Simulation summary

formula  system  functional  remark  normal component of the electric field within the film (negative if directed against the polarisation) [MV/cm]
a shorted capacitor of polar (Pca21) Hf0.5Zr0.5O2 (001) between W(110) electrodes  8 cation planes thick, ordered alloy, bcc W strained to fit the film, abrupt single-domain model, polarization counted from cubic fluorite, with Ta in place of the metal of the electrode's first plane at its top interface, polarized toward the top interface  TASK on r²SCAN+rVV10 geometries  not checked against measurements  -0.7